NiCp(NO) adsorbed on Al-terminated NiAl(100) / rev-vdW-DF2 (remark: an adsorbate's ring lies on the surface, and has nearly left its metal) / shortest bond from adsorbate Ni to surface Al: 2.25 Å / shortest bond from adsorbate C to surface Al: 2.07 Å / shortest bond from adsorbate N to surface Al: 1.91 Å / shortest bond from adsorbate O to surface Al: 1.84 Å / longest C-C bond length within the adsorbate: 1.57 Å / Ni-C bond length within the adsorbate: 2.17 Å